DFT results

formula  space group  functional  remark  total magnetic moment per atom [μB per atom]  experiment
Sc5MgCo4  P4/mmm  r2SCAN  -  0.14  -
tetragonal Sc2RuIn intermetallic  P4/mmm  r2SCAN  -  0.00  -
orthorhombic Mg6Rh intermetallic  Cmcm  r2SCAN  -  0.00  -
orthorhombic calcium germanide Ca7Ge6  Pnma  r2SCAN  the magnetic order is undecided  0.04  -
weberite-type La3TaO7  -  B3LYP  -  0.00  -
orthorhombic Ca(VO)2(PO4)2  Fdd2  r²SCAN+U  the magnetic order is undecided  0.13  -
tetragonal YPd5Sn intermetallic  P4/mmm  r²SCAN+rVV10  -  0.00  -
Co20Al3B6  Fm-3m  r2SCAN  -  0.80  saturation moment per atom 0.462 μB (tau (Cr23C6 type), per Co atom, extrapolated to 0 K and infinite field)
tetragonal perovskite PTO  -  r2SCAN  -  0.00  -
half-Heusler NbCoSn  -  r2SCAN  -  0.00  -
hexagonal gallium(III) nitride  -  r²SCANh  -  0.00  -
monoclinic Cd2Zn2Te3Se  C2  r²SCAN+rVV10  -  0.00  -